Calculated properties

Calculations on an unsupported 4-cation-layer slab model of the rutile (P42/mnm) TiO2 (110) surface (2×1 cell, with 2 H2O taken up on each face per 38 Å² cell) with PBEsol on r2SCAN+rVV10 geometries (remark: not checked against measurements; these methods wrongly put other TiO2 phases below rutile) yield a ΔE vs. bulk rutile (P42/mnm) + free H2O at 0 K of -87.8 meV per cation.